Calculated properties

C_i near the SiO2/4H-SiC(1-100) interface, depth 1.0 Å in amorphous SiO2 measured from interface 1, bonds to 1 C and 1 O in the +2 charge state and to 1 O in the -2 state; HISS (remark: one site in one model; includes a wider rearrangement of the stack; its rebonding leaves an atom further out short of a bond; the same calculation in HSE06 missed its lab check); (+1/0) charge transition level above the VBM of 4H-SiC: 1.95 eV; (0/-1) charge transition level above the VBM of 4H-SiC: 3.05 eV